Computed values

When Ag2 Bi2 Na3 Rb1 [Pm] is calculated with DFT-r2SCAN, the average distance from Na to its 15 nearest neighbors is 3.778 Å.